Simulation summary

Ca4Tl4S4BrCl3 (space group R3m, #160) by PET-OMat-S (machine-learned potential) (remark: doubtful: it includes the strain energy of another functional's geometry) -> formation energy per atom -1.62 eV per atom
Fe6Ga2B (space group P-62m, #189) by MS-B86bl (remark: doubtful: it includes the strain energy of another functional's geometry) -> formation energy per atom -0.19 eV per atom
Li2IrI6 (space group P-31m, #162) by SCAN+rVV10 -> formation energy per atom -0.86 eV per atom
ZrIrGe (space group Pnma, #62) by HSE06 -> formation energy per atom -1.07 eV per atom